DFT results

We ran PBEsol+DMFT on Hf substituting for Ti in Ti2Co3Ni (R-3m) (1 in 8) and found that its maximum PM-phase persistent d-shell moment is 0.364 μB and its max. instantaneous d moment is 1.643 μB. We ran PBEsol+DMFT on a (10-10) slab of TaCrGe (P-62m) (5.8 Å thick layer) and found that its maximum PM-phase persistent d-shell moment is 2.455 μB and its max. instantaneous d moment is 3.032 μB. We ran PBEsol+DMFT on Co3Cu4 (R3) and found that its maximum PM-phase persistent d-shell moment is 0.983 μB, its max. instantaneous d moment is 1.625 μB and its mass enhancement factor is 2.637. We ran PBEsol+DMFT on MnS2 (Pm) and found that its maximum PM-phase persistent d-shell moment is 2.700 μB and its max. instantaneous d moment is 3.029 μB. When Ga substituting for As in Ni2As (Fm-3m) (25% Ga) is calculated with PBEsol+DMFT, the maximum PM-phase persistent d-shell moment is 0.088 μB and the max. instantaneous d moment is 1.000 μB. When Fe substituting for Co in Sc3CoPd2 (P4/mmm) (1 in 4) is calculated with PBEsol+DMFT, the maximum PM-phase persistent d-shell moment is 0.264 μB and the max. instantaneous d moment is 1.677 μB. When Ti6CuNi (P4/mmm) is calculated with PBEsol+DMFT, the maximum PM-phase persistent d-shell moment is 0.181 μB, the max. instantaneous d moment is 1.680 μB and the mass enhancement factor is 1.236. We ran PBEsol+DMFT on a (0 1 0) slab of Nb2VSe4 (C2/m) (3.4 Å thick layer) (remark: not the ground state) and found that its maximum PM-phase persistent d-shell moment is 2.860 μB and its max. instantaneous d moment is 3.110 μB. When Mn substituting for Ni in CoNi2Sn4 (R-3m) (1 in 8) is calculated with PBEsol+DMFT, the maximum PM-phase persistent d-shell moment is 2.724 μB and the max. instantaneous d moment is 3.051 μB. When a Ta atom occupying a W lattice site in W4MoO12 (I4/mmm) (1 of 8 replaced) is calculated with PBEsol+DMFT, the maximum PM-phase persistent d-shell moment is 1.419 μB and the max. instantaneous d moment is 1.886 μB. When a neutral F vacancy in HgMnF6 (R-3) (periodic cell with 32 atoms) is calculated with PBEsol+DMFT, the maximum PM-phase persistent d-shell moment is 3.916 μB and the max. instantaneous d moment is 3.978 μB. When a neutral Cu interstitial in BaInVF6 (P3m1) (27-atom cell) is calculated with PBEsol+DMFT (remark: doubtful: the run may have ended in a false, metastable or unconverged electronic or spin state), the maximum PM-phase persistent d-shell moment is 2.950 μB and the max. instantaneous d moment is 3.006 μB. When a (1 1 0) slab of Hf2MnIr (P4/mmm) (6.7 Å thick layer) is calculated with PBEsol+DMFT, the maximum PM-phase persistent d-shell moment is 2.748 μB and the max. instantaneous d moment is 3.094 μB. We ran PBEsol+DMFT on a (1 0 0) slab of BaCuCrAs2 (I-4m2) (8.1 Å thick layer) and found that its maximum PM-phase persistent d-shell moment is 3.591 μB and its max. instantaneous d moment is 3.793 μB. We ran PBEsol+DMFT on MnPt5Ni6 (Cmmm) and found that its maximum PM-phase persistent d-shell moment is 3.672 μB and its max. instantaneous d moment is 3.817 μB. We ran PBEsol+DMFT on V2W2CN3 (Fmm2) and found that its maximum PM-phase persistent d-shell moment is 0.096 μB and its max. instantaneous d moment is 1.690 μB. We ran PBEsol+DMFT on a (0 1 0) slab of Ca5MnP4 (Cm) (6.1 Å thick layer) (remark: not the ground state) and found that its maximum PM-phase persistent d-shell moment is 4.649 μB and its max. instantaneous d moment is 4.691 μB. When a Rb atom occupying a K lattice site in perovskite KVF3 (1 of 8 replaced) is calculated with PBEsol+DMFT (remark: not the ground state), the maximum PM-phase persistent d-shell moment is 2.971 μB and the max. instantaneous d moment is 3.004 μB. When a (0 0 1) slab of SrCuMnTe3 (P21/m) (9.0 Å thick layer) is calculated with PBEsol+DMFT, the maximum PM-phase persistent d-shell moment is 4.150 μB and the max. instantaneous d moment is 4.231 μB. When S substituting for Se in Lu2MnSe4 (Fd-3m) (6.25% S) is calculated with PBEsol+DMFT, the maximum PM-phase persistent d-shell moment is 4.794 μB and the max. instantaneous d moment is 4.816 μB. When VSn3Se8 (P-3m1) is calculated with PBEsol+DMFT, the maximum PM-phase persistent d-shell moment is 1.354 μB, the max. instantaneous d moment is 2.102 μB and the mass enhancement factor is 1.986. We ran PBEsol+DMFT on Ti3InN (Cmmm) and found that its maximum PM-phase persistent d-shell moment is 0.185 μB and its max. instantaneous d moment is 1.605 μB. We ran PBEsol+DMFT on Sn substituting for Co in CoNi2AuN (P4/mmm) (1 in 6) and found that its maximum PM-phase persistent d-shell moment is 1.329 μB and its max. instantaneous d moment is 1.713 μB. When FeCoPt2 (I4/mmm) is calculated with PBEsol+DMFT, the maximum PM-phase persistent d-shell moment is 2.631 μB and the max. instantaneous d moment is 2.849 μB.